Calculated properties

We ran DFT (r2SCAN) on Zr7Pd13 (C2/m, #12) and found that its net magnetic moment is 0.00 μB per atom.
We ran DFT (r2SCAN) on Sc4O5S (P-3m1, #164) and found that its net magnetic moment is 0.00 μB per atom.
When KCdCl3 (Pnma) is calculated with r2SCAN+rVV10, the net magnetic moment is 0.00 μB per atom.
We ran DFT (r2SCAN) on SbPO4 (P21/m, #11) and found that its net magnetic moment is 0.00 μB per atom.
We ran DFT (r2SCAN) on cubic ScF3 and found that its net magnetic moment is 0.00 μB per atom.
When Ac3SbS3 (R3c, #161) is calculated with r2SCAN+rVV10, the net magnetic moment is 0.00 μB per atom.
When NbRuAs (P-62m, #189) is calculated with DFT (r2SCAN), the net magnetic moment is 0.15 μB per atom.
When NaTaF6 (R-3, #148) is calculated with r2SCAN+rVV10, the net magnetic moment is 0.00 μB per atom.
When ThRh2 (P63/mmc, #194) is calculated with DFT (r2SCAN), the net magnetic moment is 0.00 μB per atom.
When HoPO4 (I41/amd, #141) is calculated with DFT (r2SCAN) (remark: 4f moments left out), the net magnetic moment is 0.00 μB per atom.
When BaGe4O9 (P-6c2, #188) is calculated with DFT (r2SCAN), the net magnetic moment is 0.00 μB per atom.
When SrAuSn3 (I4mm, #107) is calculated with DFT-PBE, the net magnetic moment is 0.00 μB per atom.
When HgCd2F6 (I4/mmm, #139) is calculated with r2SCAN+rVV10, the net magnetic moment is 0.00 μB per atom.
When pyrite-type PtP2 (Pa-3) is calculated with DFT (r2SCAN), the net magnetic moment is 0.00 μB per atom.
We ran r2SCAN+rVV10 on Ba3BiBO3 (P-421m, #113) and found that its net magnetic moment is 0.00 μB per atom.
When r-BS (R-3m, #166) is calculated with DFT (r2SCAN), the net magnetic moment is 0.00 μB per atom.
We ran DFT (r2SCAN) on LaYCu4H (P-6m2) and found that its net magnetic moment is 0.05 μB per atom.
We ran DFT (r2SCAN) on cubic perovskite KMgH3 and found that its net magnetic moment is 0.00 μB per atom.
When rock-salt CsBr (Fm-3m) is calculated with DFT (r2SCAN), the net magnetic moment is 0.00 μB per atom.
We ran DFT (r2SCAN) on Nd2NiIrC4 (Pmm2, #25) (remark: 4f moments left out) and found that its net magnetic moment is 0.00 μB per atom.
When Cs2SnO3 (Cmcm, #63) is calculated with DFT (r2SCAN), the net magnetic moment is 0.00 μB per atom.
We ran DFT-PBE on BaSrIrAg (Pmmn, #59) and found that its net magnetic moment is 0.00 μB per atom.
We ran DFT (r2SCAN) on LaTmSiO5 (C2/c, #15) (remark: 4f moments left out) and found that its net magnetic moment is 0.00 μB per atom.
When Ba(OH)2 (Cm) is calculated with r2SCAN+rVV10, the net magnetic moment is 0.00 μB per atom.
We ran DFT (r2SCAN) on KGaF4 (P4/mmm, #123) and found that its net magnetic moment is 0.00 μB per atom.
We ran DFT (r2SCAN) on Rh2RuTeS (P4mm, #99) and found that its net magnetic moment is 0.00 μB per atom.
When LuRh (Pm-3m, #221) is calculated with DFT-PBE, the net magnetic moment is 0.00 μB per atom.
When cubic ThO2 is calculated with DFT (r2SCAN), the net magnetic moment is 0.00 μB per atom.
We ran DFT (r2SCAN) on double perovskite Sr2YSbO6 and found that its net magnetic moment is 0.00 μB per atom.
When Cs2NaAgH4 (I-4, #82) is calculated with DFT (r2SCAN), the net magnetic moment is 0.00 μB per atom.
When CsAgAu2S2 (C2/m, #12) is calculated with r2SCAN+rVV10, the net magnetic moment is 0.00 μB per atom.
When Ni5CuSi2 (P4/mmm, #123) is calculated with DFT-PBE, the net magnetic moment is 0.00 μB per atom.